{"formula": "Mo3As", "sg": "Pm-3n, cubic", "case": "same cell size and shape as Nb3As", "xc": "HISS", "calculated VBM–CBM gap [eV]": 0.00}
{"formula": "NaRb5SOTe", "sg": "P4mm, tetragonal", "xc": "LAK", "calculated VBM–CBM gap [eV]": 1.08}
{"formula": "PtPbO4", "sg": "I41md, tetragonal", "case": "same cell size and shape as SnPtO4", "xc": "DFT-HSE06", "calculated VBM–CBM gap [eV]": 2.42}
{"formula": "In4BiCu", "sg": "P4/mmm, tetragonal", "xc": "DFT-PBEsol", "calculated VBM–CBM gap [eV]": 0.00}
{"formula": "AuSbS3", "sg": "Cmc21, orthorhombic", "xc": "HSE06+D3(BJ)", "calculated VBM–CBM gap [eV]": 0.85}
{"formula": "SnZrO4", "sg": "I-4m2, tetragonal", "case": "(001) in-plane biaxial strain of +2.4%, no out-of-plane cell relaxation", "xc": "B3PW91", "calculated VBM–CBM gap [eV]": 4.78}
{"formula": "Lu2Ba3Se6", "sg": "I4/mmm, tetragonal", "xc": "RS-DDH+SOC", "calculated VBM–CBM gap [eV]": 2.31}
{"formula": "CdPtW", "sg": "P4/nmm, tetragonal", "xc": "DFT-PBEsol", "calculated VBM–CBM gap [eV]": 0.00}